Q: What does transition-state theory on r2SCAN+rVV10 give for the reaction [C6H6N]* + CoCp2 → C5H5* + [C6H6N]Co(C5H5)* (CoCp2 = bis(cyclopentadienyl)cobalt) at a full inhibitor layer of aniline (bound by aniline → C6H6N* + ½ H2; 1.9 per nm²) on bare Ru(0001) (1.57 nm² cell, gas at 10 Pa) (remark: not checked against measurements; with estimated vibrations)?
A: The log10 of the prefactor of the reaction from the adsorbed state in s⁻¹ (250 °C) is 11.7 and the log10 of the rate constant of the reaction from the adsorbed state in s⁻¹ (250 °C) is 9.4.

Task: estimate the transition-state theory on rev-vdW-DF2//r2SCAN+rVV10 result for the reaction HfCl4 → HfCl3* + Cl* at a full inhibitor layer of CF3C2H4SH (bound by CF3C2H4SH → C3H4SF3* + ½ H2; 6.1 per nm²) on bare (110) face of tungsten (at a gas pressure of 10 Pa, in a 1.48 nm² simulation cell) (remark: not checked against measurements; a higher saddle may lie on the way; a product has no bond to the surface, and might desorb; an inhibitor lifts off the surface, over an unknown barrier; from a constrained structure, not a true saddle; includes a rearrangement of the surface; the inhibitors move aside, over an unknown barrier; the top may be a constrained point on the way into the layer; with estimated vibrations).
Answer: log10 of the net rate per site in s⁻¹, ignoring competing reactions (150 °C) -36.1, log10 of the net rate per site in s⁻¹, ignoring competing reactions (250 °C) -29.5 and log10 of the net rate per site in s⁻¹, ignoring competing reactions (350 °C) -25.0

Task: estimate the transition-state theory on rev-vdW-DF2//r2SCAN+rVV10 result for the reaction O-[C3H9Si]* + Hf(NO3)4 → O-Hf(NO3)3* + [C3H9Si]NO3 at a full inhibitor layer of (dimethylamino)trimethylsilane (bound by SiMe3(NMe2) + H* → SiC3H9* + C2H7N; 2.5 per nm²), less one molecule per cell, on amorphous HfO2 surface bearing 6.7 OH groups per nm² (at a gas pressure of 10 Pa, in a 1.19 nm² simulation cell) (remark: not checked against measurements; one patch of a glass that a learned potential made; with estimated vibrations).
Answer: log10 of the rate constant of the reaction from the adsorbed state in s⁻¹ (250 °C) -5.2

Task: estimate the r2SCAN+rVV10 result for H2O adsorbed on a full inhibitor layer of diethyl sulfide (bound by Et2S → C4H9S* + ½ H2; 2.7 per nm²) on bare (111) face of copper (supercell area of 1.48 nm²).
Answer: change in the cell's dipole moment on adsorption (positive if its positive end points outward) -0.15 e Å, change in work function on adsorption 0.18 eV, zero-point correction to the adsorption energy 0.06 eV and harmonic entropy of adsorption (250 °C, 1 bar) -128 J/(mol K)